Computed values

Task: estimate the RPBE on rescaled r2SCAN geometries result for a free-standing 0.32 nm thick (001) film of RhSi in Pnma (4 atomic layers, both faces Si-terminated and cut 0.93 Å above the next Rh layer) (remark: this method missed its lab check on elements' work functions; the relaxation wasn't fully converged).
Answer: work function 4.61 eV

Q: What does rev-vdW-DF2//r2SCAN+rVV10 give for the reaction Co* + 2 Cl* + 2 NH3(g) → Co vacancy + CoCl2(NH3)2(g) at a top Co atom (originally bonded to 5 Cl) on CoCl2 surface with (10-14) orientation (1.49 nm² supercell) (remark: not checked against measurements; another spin state is close in energy)?
A: The energy change of the overall reaction per etched atom is 0.08 eV.

Q: What does DFT-LDA give for Mg and V co-doped wurtzite AlN (16.7% and 8.33% of cation sites, respectively) (zero pressure, one Al36Mg8V4N48 SQS, single-domain state) (remark: not checked against measurements)?
A: The piezoelectric stress constant e33 is 1.80 C/m2, the piezoelectric stress constant e31 is -0.61 C/m2, the piezoelectric stress constant e15 is -0.29 C/m2 and the effective piezoelectric stress coefficient e31,f of a clamped film is -1.35 C/m2.

Task: estimate the r2SCAN ΔSCF result for a missing In atom complexed with a missing O atom in InGaZnO4 in P2/m, no. 10 (Ga and Zn ordered in rows, charge -1, on the O site with 1 Zn at 1.98 Å and 3 In at 2.15 to 2.17 Å and the In site with 6 O at 2.15 to 2.21 Å, atom: O with 1 Zn at 1.88 Å and 2 In at 2.06 Å, 2.4 Å from the defect) (remark: such values missed their lab check).
Answer: O 1s binding energy shift with respect to the corresponding site in the pristine bulk -1.41 eV, ΔEB(O 1s) relative to the perfect-crystal O site average -1.65 eV, O 1s BE shift due to initial-state effects, relative to the same lattice site in the pristine bulk -1.54 eV and final-state relaxation contribution to the O 1s BE shift from the perfect-lattice value at the same site 0.13 eV

Task: estimate the PBE0-D3(BJ) result for gaseous W(SiMe3)Cl5.
Answer: permanent electric dipole moment 3.17 D, energy of the highest occupied molecular orbital -6.77 eV, computed H-L gap 2.61 eV, E_ZPVE 310.7 kJ mol⁻¹, S° at T = 298 K 572 J/(mol K) and harmonic wavenumber of the most intense infrared absorption 843 cm-1

Q: What does r2SCAN+rVV10 on rev-vdW-DF2 geometries give for an ordered monolayer of the phosphonic acid C8H19O3P (R-PO(OH)2 → RPO3* + H2, R = octyl) on bare Cu(111) (5.21 molecules per nm², 2 per cell) (remark: not checked against measurements; includes a rearrangement of the surface)?
A: The per-molecule reaction energy ΔEr (from the uncoated surface and gaseous reactant, ΔEr < 0 favorable) is -1.39 eV.

Q: What does DFT (PBEsol) give for C-doped polar orthorhombic ZrO2 (Pca2₁) with C on 3.12% of cation sites (all stresses relaxed to zero, one SQS model Zr31CO64, homogeneous (not domain-wall) switching with polar and spacer layers swapped) (remark: the same calculation in r2SCAN+rVV10 missed its lab check; real films switch at far lower fields)?
A: The intrinsic switching field from the maximum slope of the energy path, forward is 10.0 MV/cm and the intrinsic Ec from the steepest slope of the path (backward) is 5.0 MV/cm.

Task: estimate the DFT (PBEsol) result for 6R-CaSi2 in R-3m (remark: not checked against measurements).
Answer: e-ph coupling constant 0.197, a-axis transport EPC constant 0.210, λtr,c 0.157 and logarithmically averaged phonon energy ħω_log 23.6 meV